formula	symmetry	case	functional	remark	result
chromium	Im-3m	Mn substitutional, on 1 of 32 sublattice sites	SevenNet-l3i5 (machine-learned potential)	-	substitution energy -0.17 eV
Ru2PN3	Pm	-	MACE-MPA-0 (machine-learned potential)	-	volume 10.8 Å³/atom
La3MnGaS7	P6_3	neutral O in an interstitial position, relative to the pure elements, supercell of 24 atoms	DFT (LDA)	not the ground state; doubtful: it includes the strain energy of another functional's geometry	formation energy -1.30 eV
ScGeBiTe4	R3m	-	vdW-DF2	-	hole mass (harmonic mean over directions) 0.195 m_e